First-principles data

PBE0-D3(BJ)/SMD//B3LYP-D4 predicts that the Si-O bond-breaking step in wet etching of Sn silicate by aqueous HF2⁻ (cluster model SiF3-OSn(OH)3) (3 further explicit waters, etchant at 1 mol/L, a second alternative to the lowest path found, associative path) (remark: this method missed its lab check; the metal has fewer neighbors than in many solids, so may react far more easily than its film; the metal may hold too few waters; forms with a further bridge, which can be much lower, were left out) has a Δ‡G at 25 °C (greatest increase from the reactants or any preceding local minimum) of 41.3 kJ/mol. ωB97M-V/SMD//B3LYP-D4 predicts that the breaking of the Si-Ge bond in a cluster model of SiGe, SiH2(GeH3)-GeH3, on reaction with HF2⁻ in the aqueous phase (4 further explicit waters, etchant at 1 mol/L, an alternative to the lowest path found, associative path) (remark: this method missed its lab check; rough, as a constrained structure stands in for a saddle; ωB97M-V's barriers for Ge and SiGe are far above those from measured etch rates) has a Δ‡G at 25 °C (greatest increase from the reactants or any preceding local minimum) of 92.8 kJ/mol. LC-ωPBE-D3(BJ)/SMD//B3LYP-D4 predicts that the aqueous cleavage of the Si-O bond of Si(OH)-O at a bridgehead of the cage Si(OSiH2O)3SiH (a cluster model of SiO2) by water (3 further explicit waters, in pure water, an alternative to the lowest path found, associative path) (remark: this method missed its lab check; rough, as a constrained structure stands in for a saddle) has a Δ‡G at 25 °C (greatest increase from the reactants or any preceding local minimum) of 93.8 kJ/mol. PBE0-D3(BJ)/SMD//B3LYP-D4 gives the cleavage of the Si–Si bond in the Si cluster model SiH2(SiH3)-SiH3 by aqueous OH⁻ (no further explicit waters, etchant at 1 mol/L, associative path) (remark: this method missed its lab check; with so few waters the barrier may be far off) a Δ‡G at 25 °C (greatest increase from the reactants or any preceding local minimum) of 32.3 kJ/mol and a log10 of the Eyring rate constant per bond (s⁻¹) at 25 °C and 1 M etchant of 7.1. ωB97M-V/C-PCM//B3LYP-D4 predicts that the splitting of the silicon model compound Si(OH)3-Si(SiH3)3 at the Si-Si bond by the F⁻ anion in water (3 further explicit waters, etchant at 1 mol/L, associative path) (remark: this method missed its lab check) has a Δ‡G at 25 °C (greatest increase from the reactants or any preceding local minimum) of 39.4 kJ/mol and a log10 of the Eyring rate constant per bond (s⁻¹) at 25 °C and 1 M etchant of 5.9. DLPNO-CCSD(T)/CBS//B3LYP-D4 plus ωB97M-V/SMD solvation gives the aqueous cleavage of the Si-H bond of Si(SiH3)2F-H (a cluster model of silicon) by acid hydrolysis with H3O⁺ (3 further explicit waters, etchant at 1 mol/L, associative path) (remark: this method missed its lab check; probably too high, as the hydronium must stay beside the bond) a Δ‡G at 25 °C (greatest increase from the reactants or any preceding local minimum) of 120.0 kJ/mol and a log10 of the Eyring rate constant per bond (s⁻¹) at 25 °C and 1 M etchant of -8.2. PBE0-D3(BJ)/SMD//B3LYP-D4 gives the aqueous cleavage of the Si-C bond of Si(OSiH3)(OH)2-CH3 (a cluster model of a low-k organosilicate) by two HF (3 further explicit waters, etchant at 1 mol/L, its parts already together, an alternative to the lowest path found, associative path) (remark: this method missed its lab check) a Δ‡G at 25 °C (greatest increase from the reactants or any preceding local minimum) of 170.3 kJ/mol. ωB97M-V/C-PCM//B3LYP-D4 gives the cleavage of the Si–N bond of the silicon nitride cluster model Si(NH2)3-NH2 by HF in aqueous solution (6 further explicit waters, etchant at 1 mol/L, an alternative to the lowest path found, associative path) (remark: this method missed its lab check; ωB97M-V's Si-N barriers are far below those from measured etch rates) a Δ‡G at 25 °C (greatest increase from the reactants or any preceding local minimum) of 36.0 kJ/mol. LC-ωPBE-D3(BJ)/SMD//B3LYP-D4 predicts that the breaking of the Al-N bond in a cluster model of AlN, Al(OH)F(H2O)-NHAl(OH)2(H2O), on reaction with OH⁻ in the aqueous phase (3 further explicit waters, etchant at 1 mol/L, hydrolysis) (remark: this method missed its lab check; the metal has fewer neighbors than in many solids, so may react far more easily than its film; the metal may hold too few waters; ωB97M-V's barriers on metals are below measured ones; forms with a further bridge, which can be much lower, were left out) has a Δ‡G at 25 °C (greatest increase from the reactants or any preceding local minimum) of 50.4 kJ/mol and a log10 of the Eyring rate constant per bond (s⁻¹) at 25 °C and 1 M etchant of 4.0. ωB97M-V/C-PCM//B3LYP-D4 predicts that the oxidation of the Si–H bond of Si(OH)3-H in aqueous H2O2/HCl solution (3 further explicit waters, etchant at 1 mol/L, its parts already together, an alternative to the lowest path found, multistep oxidation) (remark: this method missed its lab check) has a Δ‡G at 25 °C (greatest increase from the reactants or any preceding local minimum) of 109.5 kJ/mol. ωB97M-V/SMD//B3LYP-D4 gives the aqueous cleavage of the Hf-O bond of HfF3-OSi(OH)3 (a cluster model of a silicate of Hf) by HF2⁻ (3 further explicit waters, etchant at 1 mol/L, an alternative to the lowest path found, a path on which the metal first binds the new group) (remark: this method missed its lab check; the metal has fewer neighbors than in many solids, so may react far more easily than its film; the metal may hold too few waters; ωB97M-V's barriers on metals are below measured ones; forms with a further bridge, which can be much lower, were left out) a Δ‡G at 25 °C (greatest increase from the reactants or any preceding local minimum) of 38.1 kJ/mol. r²SCAN-D4/SMD//B3LYP-D4 predicts that H3PO4 attack on a Ge(OH)3-OSiH3 cluster representing oxidized SiGe with Ge–O bond rupture in aqueous medium (2 further explicit waters, etchant at 1 mol/L, a second alternative to the lowest path found, associative path) (remark: this method missed its lab check) has a Δ‡G at 25 °C (greatest increase from the reactants or any preceding local minimum) of 35.6 kJ/mol.